Q: What does HSE12s give for Bi substituting for Se (site 1 of 4) in HfSeTe (P3m1) (1 in 16)?
A: The D(E) averaged from about 0.4 eV below to about 0.4 eV above E_F is 0.157 states/eV per atom.

Task: estimate the optPBE-vdW result for a Hg-on-Au substitution (Hg(Au)) in tetragonal Sr2AuGa4Ge3 (P-4m2, tetragonal) (1 in 4).
Answer: D(E) averaged from about 0.4 eV below to about 0.4 eV above E_F 0.308 states/eV per atom

Q: What does PBEsol give for tetragonal Ti3WCu2 (P4/mmm, tetragonal)?
A: The D(E) averaged from about 0.4 eV below to about 0.4 eV above E_F is 1.110 states/eV per atom, the G_H is 50.46 GPa, the Hill Young's modulus E_H is 136.7 GPa, the elastic tensor component C11 is 214.8 GPa, the elastic tensor component C12 is 142.4 GPa and the elastic tensor component C13 is 132.5 GPa.

Q: What does HSE06 give for a Li-on-Sn substitution (Li(Sn)) in cubic Ti3Sn (Pm-3m, cubic) (1 in 8)?
A: The D(E) averaged from about 0.4 eV below to about 0.4 eV above E_F is 0.896 states/eV per atom.

Q: What does PBEsol give for an Ag-on-Au substitution (Ag(Au)) in cubic MgYAuCu (F-43m, cubic) (1 in 8)?
A: The D(E) averaged from about 0.4 eV below to about 0.4 eV above E_F is 0.602 states/eV per atom.

Task: estimate the r2SCAN result for a neutral As vacancy defect (Vac(As)) in tetragonal ordered LaP0.5As0.5 (P4/mmm, tetragonal) (32-atom cell).
Answer: D(E) averaged from about 0.4 eV below to about 0.4 eV above E_F 0.265 states/eV per atom

Q: What does LDA give for tetragonal TaW4Ge2Si8 (I4/mmm, tetragonal)?
A: The D(E) averaged from about 0.4 eV below to about 0.4 eV above E_F is 0.195 states/eV per atom.

Q: What does r2SCAN give for the neutral Bi self-interstitial (Bi(i)) in tetragonal CaLa2Bi9 (P4/mmm, tetragonal) (24-atom cell) (remark: doubtful)?
A: The D(E) averaged from about 0.4 eV below to about 0.4 eV above E_F is 0.443 states/eV per atom.